First-principles data

| formula | symmetry | case | theory | DOS near E_F (about ±0.4 eV) [states/eV per atom] |
|---|---|---|---|---|
| Au4In3Sn3Sb2 | No. 160 | +0.5% (0001) biaxial strain | HSE06 | 0.376 |